Calculated properties

compound; system; method; remark; initial-state O 1s binding-energy shift (relative to its element's mean in the defect-free film) [eV]; initial-state O 1s binding-energy shift (relative to the same atom without the defect) [eV]
In-Ga-Zn oxide (amorphous, 1:3:6 metal atomic ratio); "O atom (bonded to 4 Zn; 3.43 Å from the defect) at an O vacancy with one H 2.9 Å away (charge -1; as H on metal; the missing O was bonded to 1 Ga and 3 Zn; the metals nearest to the vacant site are Zn at 1.7 Å, Ga at 1.7 Å, Zn at 1.7 Å, Zn at 2.6 Å and Zn at 2.9 Å)"; DFT-r2SCAN; "not checked against measurements; a learned potential made the glass; metals trap two of the electrons, and in HSE06 such forms are almost never as stable as charge +1; without the cell's charged background, about 0.2 eV higher per unit of positive charge; with the core hole its sign may differ"; 0.00; -0.02
amorphous In-Ga-Zn oxide (In:Ga:Zn = 2:3:1); "O atom (bonded to 2 In and 2 Zn; 3.74 Å from the defect) at an O vacancy (charge +2; the missing O was bonded to 1 In and 2 Ga; nearest metals Ga at 1.9 Å, In at 2.0 Å, Ga at 2.2 Å, In at 2.9 Å and Ga at 3.6 Å)"; DFT-r2SCAN; "not checked against measurements; a learned potential made the glass; includes a lasting rearrangement of the glass; without the cell's charged background, about 0.2 eV higher per unit of positive charge; with the core hole its sign may differ"; 0.04; 0.10
amorphous In-Ga oxide (In:Ga = 2:1); "O atom (bonded to 3 In and 1 Ga; 3.09 Å from the defect) at an O vacancy (charge 0; the missing O was bonded to 2 In and 1 Ga; nearest metals In at 1.6 Å, Ga at 1.7 Å, In at 2.6 Å, In at 3.3 Å and In at 3.6 Å)"; DFT-r2SCAN; "not checked against measurements; a learned potential made the glass; with the core hole its sign may differ"; 0.04; -0.09
In-Ga-Zn oxide (amorphous, 3:1:1 metal atomic ratio); "O atom (bonded to 4 In; 2.62 Å from the defect) at an O vacancy holding one H (charge +1; as H on metal; the missing O was bonded to 2 In and 2 Zn; nearest metals Zn at 1.5 Å, In at 2.2 Å, In at 2.3 Å, Zn at 2.3 Å and Zn at 3.4 Å)"; DFT-r2SCAN; "not checked against measurements; a learned potential made the glass; without the cell's charged background, about 0.2 eV higher per unit of positive charge; with the core hole its sign may differ"; -0.14; -0.25
amorphous In-Ga-Zn oxide (In:Ga:Zn = 4:1:1); "O atom (neighbours Ga at 1.86 Å (which has 4 O), Zn at 2.02 Å (4 O), In at 2.24 Å (5 O), In at 2.43 Å (6 O); 2.14 Å from the defect) at an O vacancy (charge +2; the missing O was bonded to 2 In and 1 Ga; nearest metals In at 2.0 Å, Ga at 2.1 Å, In at 2.7 Å, Zn at 3.1 Å and Ga at 3.1 Å)"; DFT-r2SCAN; "not checked against measurements; a learned potential made the glass; without the cell's charged background, about 0.2 eV higher per unit of positive charge; with the core hole its sign may differ"; 0.71; 0.83
amorphous ternary oxide containing indium and gallium in a mole ratio of 1 to 5; "O atom (neighbours Ga at 1.82 Å (which has 4 O), Ga at 1.89 Å (5 O), Ga at 1.89 Å (4 O); 3.89 Å from the defect) at interstitial H (charge -1; as H on metal; nearest metals Ga at 1.6 Å, Ga at 2.3 Å, Ga at 2.4 Å, Ga at 2.9 Å and In at 3.2 Å)"; DFT-r2SCAN; "not checked against measurements; a learned potential made the glass; usually not the lowest form at this charge; without the cell's charged background, about 0.2 eV higher per unit of positive charge; with the core hole its sign may differ"; -0.07; -0.62
amorphous ternary oxide containing indium and gallium in a mole ratio of 3 to 1; "O atom (bonded to 4 In; 2.57 Å from the defect) at an O vacancy (charge +2; the missing O was bonded to 3 In and 1 Ga; nearest metals In at 1.9 Å, In at 2.2 Å, Ga at 2.4 Å, In at 2.6 Å and In at 3.3 Å)"; DFT-r2SCAN; "not checked against measurements; a learned potential made the glass; without the cell's charged background, about 0.2 eV higher per unit of positive charge; with the core hole its sign may differ"; 0.66; 0.65
amorphous ternary oxide containing gallium and zinc in a mole ratio of 1 to 2; "O atom (neighbours Zn at 1.91 Å (which has 4 O), Zn at 1.96 Å (3 O), Zn at 2.00 Å (4 O), Zn at 2.14 Å (4 O); 2.91 Å from the defect) at an O vacancy (charge +2; the missing O was bonded to 3 Zn; nearest metals Zn at 1.8 Å, Zn at 1.9 Å, Ga at 3.0 Å, Ga at 3.1 Å and Ga at 3.2 Å)"; DFT-r2SCAN; "not checked against measurements; a learned potential made the glass; includes a lasting rearrangement of the glass; without the cell's charged background, about 0.2 eV higher per unit of positive charge; with the core hole its sign may differ"; 0.23; 1.00
In-Ga-Zn oxide (amorphous, 1:4:1 metal atomic ratio); "O atom (bonded to 1 In and 2 Ga; 3.42 Å from the defect) at an O vacancy (charge 0; the missing O was bonded to 1 In, 2 Ga and 1 Zn; nearest metals Ga at 1.5 Å, Zn at 1.7 Å, Ga at 2.3 Å, In at 2.3 Å and Ga at 3.5 Å)"; DFT-r2SCAN; "not checked against measurements; a learned potential made the glass; with the core hole its sign may differ"; 0.07; 0.04
amorphous ternary oxide containing indium and zinc in a mole ratio of 1 to 1; "O atom (bonded to 4 In; 2.95 Å from the defect) at interstitial H (charge -1; as H on metal; nearest metals In at 1.9 Å, Zn at 2.0 Å, In at 2.2 Å, In at 3.0 Å and In at 3.4 Å)"; DFT-r2SCAN; "not checked against measurements; a learned potential made the glass; usually not the lowest form at this charge; includes a lasting rearrangement of the glass; without the cell's charged background, about 0.2 eV higher per unit of positive charge; with the core hole its sign may differ"; -0.07; -0.20
In-Ga-Zn oxide (amorphous, 3:2:1 metal atomic ratio); "O atom (bonded to 2 In and 1 Ga; to 2 In and 2 Ga without the defect; 3.05 Å from the defect) at an O vacancy (charge 0; the missing O was bonded to 1 In, 2 Ga and 1 Zn; nearest metals Ga at 1.8 Å, In at 1.8 Å, Zn at 2.5 Å, Ga at 2.5 Å and Ga at 3.5 Å)"; DFT-r2SCAN; "not checked against measurements; a learned potential made the glass; with the core hole its sign may differ"; -0.13; 0.07
amorphous ternary oxide containing indium and zinc in a mole ratio of 1 to 3; "O atom (bonded to 4 Zn; 2.77 Å from the defect) at interstitial H (charge -1; as H on metal; nearest metals Zn at 1.6 Å, Zn at 1.7 Å, Zn at 2.8 Å, Zn at 3.1 Å and Zn at 3.2 Å)"; DFT-r2SCAN; "not checked against measurements; a learned potential made the glass; usually not the lowest form at this charge; includes a lasting rearrangement of the glass; without the cell's charged background, about 0.2 eV higher per unit of positive charge; with the core hole its sign may differ"; 0.63; 0.43
amorphous ternary oxide containing indium and zinc in a mole ratio of 5 to 1; "O atom (bonded to 2 In and 1 Zn; 2.87 Å from the defect) at interstitial H (charge -1; as H on metal; nearest metals Zn at 1.7 Å, In at 2.0 Å, Zn at 2.5 Å, Zn at 3.2 Å and In at 3.3 Å)"; DFT-r2SCAN; "not checked against measurements; a learned potential made the glass; usually not the lowest form at this charge; without the cell's charged background, about 0.2 eV higher per unit of positive charge; with the core hole its sign may differ"; -0.62; 0.03
amorphous ternary oxide containing gallium and zinc in a mole ratio of 1 to 1; "O atom (bonded to 3 Ga and 1 Zn; to 3 Ga without the defect; 3.06 Å from the defect) at an O vacancy holding two H (charge 0; as two H on metals; the missing O was bonded to 2 Ga and 1 Zn; nearest metals Ga at 1.8 Å, Ga at 1.9 Å, Zn at 2.4 Å, Zn at 2.6 Å and Ga at 3.4 Å)"; DFT-r2SCAN; "not checked against measurements; a learned potential made the glass; includes a lasting rearrangement of the glass; with the core hole its sign may differ"; 0.66; 0.57
amorphous ternary oxide containing indium and gallium in a mole ratio of 1 to 2; "O atom (bonded to 2 In and 1 Ga; 3.92 Å from the defect) at an O vacancy (charge +2; the missing O was bonded to 2 In and 1 Ga; nearest metals In at 1.6 Å, Ga at 2.6 Å, In at 2.6 Å, Ga at 3.1 Å and Ga at 3.6 Å)"; DFT-r2SCAN; "not checked against measurements; a learned potential made the glass; includes a lasting rearrangement of the glass; without the cell's charged background, about 0.2 eV higher per unit of positive charge; with the core hole its sign may differ"; -0.68; -0.23
amorphous Ga-Zn oxide (Ga:Zn = 5:1); "O atom (bonded to 2 Ga and 1 Zn; 3.94 Å from the defect) at interstitial H (charge -1; as H on metal; nearest metals Ga at 1.6 Å, Zn at 1.9 Å, Ga at 3.0 Å, Ga at 3.2 Å and Ga at 3.2 Å)"; DFT-r2SCAN; "not checked against measurements; a learned potential made the glass; usually not the lowest form at this charge; without the cell's charged background, about 0.2 eV higher per unit of positive charge; with the core hole its sign may differ"; 0.16; 0.03